Calculated properties

compound; space group; functional; formation energy from the elements [eV atom⁻¹]
monoclinic AgGaOSe; Pm, #6; GGA-PBE; -0.62
tetragonal ordered Ba₀.₅Ca₀.₅TiO₃; P4/mmm, #123; MACE-MPA-0 (machine-learned potential); -3.21